Calculated properties

Measurements on unstrained VO2 (low-temperature phase, P21/c) find a highest zone-centre phonon of 710 cm⁻¹ (infrared-active, E perpendicular to a_m, infrared spectroscopy). paramontroseite vanadium dioxide (+1.8% shear strain between [001] and [100]) was studied in PET-OMat-S (machine-learned potential) (remark: doubtful: it relaxed to a cell whose proportions differ from the given one's by over 8%; without LO-TO splitting), where its top optical phonon equals 786 cm-1.